At the PET-OMAD-S (machine-learned potential) level, the neutral point defect Se_{Ge} (site 7 of 7) in SnGe7SeTe7 (P1, #1) (32-atom cell, from the pure elements) shows a defect formation enthalpy ΔH_f of 0.75 eV. At the DFT (PBEsol) level, a neutral Ag vacancy in AgCu2SbS4 (I-42m) (32-atom cell, from the pure elements) shows a defect formation enthalpy ΔH_f of 0.52 eV. According to DFT (PBEsol), the neutral point defect H_{i} in FrTl2F7 (Cmmm, #65) (30-atom cell, from the pure elements) has a defect formation enthalpy ΔH_f of 2.29 eV. At the DFT (r2SCAN) level, the neutral point defect P_{Al} (site 5 of 5) in InAl5N5P (P3m1, #156) (48-atom cell, from the pure elements) shows a defect formation enthalpy ΔH_f of 5.32 eV. According to WC, the neutral point defect V_{Hf} in ordered Hf0.5Ti0.5C (P4/nmm, #129) (32-atom cell, from the pure elements) (remark: doubtful: it includes the strain energy of another functional's geometry) has a defect formation enthalpy ΔH_f of 9.45 eV. At the MACE-MPA-0 (machine-learned potential) level, a neutral Sr vacancy in BaSrAu4 (P6/mmm) (24-atom cell, from the pure elements) shows a defect formation enthalpy ΔH_f of 3.18 eV. At the r²SCAN+SOC level, a neutral Sn-on-Se antisite (next to 1 In and 5 Sn) in InSn3Se4 (P4/mmm) (32-atom cell, from the pure elements) (remark: doubtful: it includes the strain energy of another functional's geometry) shows a defect formation enthalpy ΔH_f of 1.63 eV. At the DFT (r2SCAN) level, the neutral point defect V_{Cu} in Rh2Cu (P-3m1, #164) (27-atom cell, Rh-rich) shows a defect formation enthalpy ΔH_f of 1.70 eV. According to DFT (PBEsol), the neutral point defect V_{Cs} (site 2 of 3) in ordered Cs1.5Rb0.5Te (P-4m2, #115) (24-atom cell, from the pure elements) has a defect formation enthalpy ΔH_f of 2.58 eV. At the hybrid DFT (HSE06) level, a neutral As vacancy in AgGeAsO5 (C2/c) (32-atom cell, from the pure elements) (remark: doubtful: it includes the strain energy of another functional's geometry) shows a defect formation enthalpy ΔH_f of 9.50 eV. At the DFT (PBEsol) level, the neutral point defect B_{i} in HfTiMo2N2 (Pm, #6) (24-atom cell, from the pure elements) shows a defect formation enthalpy ΔH_f of 0.58 eV. At the PET-OMat-S (machine-learned potential) level, the neutral point defect V_{Si} (5-fold site) in Ca3Au8Si3 (P-1, #2) (28-atom cell, from the pure elements) shows a defect formation enthalpy ΔH_f of 0.73 eV. According to r²SCAN+rVV10, the neutral point defect V_{Ni} in Sr3NiAg (P-1, #2) (30-atom cell, from the pure elements) has a defect formation enthalpy ΔH_f of 0.36 eV. According to MS1, the neutral point defect V_{Ga} (site 2 of 6) in Ga8N7P (Cm, #8) (32-atom cell, from the pure elements) (remark: doubtful: it includes the strain energy of another functional's geometry) has a defect formation enthalpy ΔH_f of 3.71 eV. At the hybrid DFT (HSE06) level, the neutral point defect V_{Au} in HfAuCu4 (F-43m, #216) (24-atom cell, from the pure elements) (remark: doubtful: it includes the strain energy of another functional's geometry) shows a defect formation enthalpy ΔH_f of 3.02 eV. According to MACE-MPA-0 (machine-learned potential), a neutral O vacancy (site 1 of 5) in Y6TaNbO14 (C2/m) (44-atom cell, from the pure elements) has a defect formation enthalpy ΔH_f of 5.09 eV. According to BEEF-vdW, a neutral Cu vacancy (site 3 of 3) in La2Cu4Zn3In (P-4m2) (30-atom cell, from the pure elements) (remark: doubtful: it includes the strain energy of another functional's geometry) has a defect formation enthalpy ΔH_f of -0.09 eV. At the optB88-vdW level, the neutral point defect V_{Pt} (next to 4 S and 2 Se) in Pt2S2SeTe (P2/m, #10) (24-atom cell, from the pure elements) (remark: doubtful: it includes the strain energy of another functional's geometry) shows a defect formation enthalpy ΔH_f of 2.00 eV. At the hybrid DFT (HSE06) level, the neutral point defect V_{Ca} (site 2 of 2) in Ca3Pd4Al4 (I-42m, #121) (33-atom cell, from the pure elements) (remark: doubtful: it includes the strain energy of another functional's geometry) shows a defect formation enthalpy ΔH_f of 2.69 eV. At the DFT-LDA level, the neutral point defect V_{W} in HfWZn4 (F-43m, #216) (24-atom cell, from the pure elements) (remark: doubtful: it includes the strain energy of another functional's geometry) shows a defect formation enthalpy ΔH_f of 1.34 eV. According to DFT (r2SCAN), the neutral point defect Ga_{Ta} (14-fold site) in Ta5GaB2 (Fmmm, #69) (32-atom cell, from the pure elements) has a defect formation enthalpy ΔH_f of 1.29 eV. At the N12 level, the neutral point defect V_{Ga} (site 4 of 4) in In3Ga4As7 (P1, #1) (28-atom cell, from the pure elements) (remark: doubtful: it includes the strain energy of another functional's geometry) shows a defect formation enthalpy ΔH_f of 3.31 eV. According to DFT (r2SCAN), a neutral N interstitial in CsCl-type CaPd (Pm-3m) (32-atom cell, Ca-rich) has a defect formation enthalpy ΔH_f of -0.33 eV. At the MACE-MPA-0 (machine-learned potential) level, the neutral point defect Mo_{i} in MoI3 (Pmmn, #59) (32-atom cell, Mo-rich) (remark: doubtful: it includes the strain energy of another functional's geometry) shows a defect formation enthalpy ΔH_f of 2.14 eV.